Calculated properties

MACE-MPA-0 (machine-learned potential) predicts that BaSeTe [Cc, monoclinic] (remark: without LO-TO splitting) has a highest Γ-point phonon frequency of 162 cm-1.
PET-OMAD-S (machine-learned potential) predicts that ordered Ta0.5Nb0.5C [P-6m2, hexagonal] (remark: without LO-TO splitting) has a highest Γ-point phonon frequency of 690 cm-1.